We ran HSE06 on the (100) surface of Fe2Pd3Ni (C2/m) (3.9 Å film) (remark: doubtful: it includes the strain energy of another functional's geometry) and found that its surface energy γ is 1.62 J/m².
When the (0 0 1) face of Ta3Mo intermetallic (Pmma) (9.2 Å film) is calculated with SCAN+rVV10 (remark: doubtful: it includes the strain energy of another functional's geometry), the surface energy γ is 2.80 J/m².
We ran PBEsol on the (100) surface of CsAuH3 (I4/mmm) (6.2 Å film) and found that its surface energy γ is 0.15 J/m².
When the (1 1 0) face of Fe8Ga intermetallic (I4/mmm) (17.9 Å film) is calculated with MACE-MPA-0 (machine-learned potential), the surface energy γ is 2.53 J/m².
When As1 Hf6 Sb2(10-10) (P-62m) (12.9 Å film) is calculated with PBEsol, the surface energy γ is 1.48 J/m².
We ran HISS on Ag2 Cd1 Ge1 Se3 Te1(0 1 0) (Cm) (8.4 Å film) (remark: doubtful: it includes the strain energy of another functional's geometry) and found that its surface energy γ is 0.33 J/m².
We ran LDA on ordered Mg0.5Zn0.5O(1 0 0) (Pmmn) (4.5 Å film) (remark: doubtful: it includes the strain energy of another functional's geometry) and found that its surface energy γ is 2.59 J/m².
We ran SevenNet-0 (machine-learned potential) on the (0001) surface of Nb4VSn2 (R-3m) (13.1 Å film) and found that its surface energy γ is 2.06 J/m².
When the (110) surface of PbSn2S2Se (Cmc21) (11.3 Å film) is calculated with HISS (remark: doubtful: it includes the strain energy of another functional's geometry), the surface energy γ is 0.03 J/m².
We ran SevenNet-l3i5 (machine-learned potential) on P1 Ru1 S1(1 0 0) (P21/c) (5.3 Å film) and found that its surface energy γ is 0.91 J/m².
We ran r²SCAN on the (1 1 0) face of Zr2FeIn intermetallic (P4/mmm) (8.9 Å film) (remark: doubtful) and found that its surface energy γ is 1.52 J/m².
When ordered Mg0.5Zn0.5Se(1 0 0) (Pmn21) (4.1 Å film) is calculated with PBEsol, the surface energy γ is 0.38 J/m².
We ran WC on the (001) surface of TaW3Mo8 (Immm) (14.2 Å film) (remark: doubtful: it includes the strain energy of another functional's geometry) and found that its surface energy γ is 3.78 J/m².
We ran MACE-MPA-0 (machine-learned potential) on the (100) surface of ScFeSi (I4/mmm) (5.8 Å film) and found that its surface energy γ is 1.78 J/m².
When Ge3 Te4(0 1 0) (C2/m) (9.9 Å film) is calculated with PBEsol (remark: doubtful: the cells may differ in a second way, such as a distortion that only some of them made, so their differences needn't come from the stated change), the surface energy γ is 0.35 J/m².
When the (11-20) face of scandium indium sulfide ScInS2 (R-3m) (7.4 Å film) is calculated with LAK (remark: doubtful: it includes the strain energy of another functional's geometry), the surface energy γ is 0.57 J/m².